gas-phase abstraction reaction of ScCl3 with GeH3 to give ScCl2 and GeH3Cl by ωB97X-D3(BJ) => activation entropy at 298 K and 1 bar (from separated reactants, doublet path) -147.2 J/(mol K), zero-point contribution to the activation enthalpy (from separated reactants, doublet path) 8.5 kJ/mol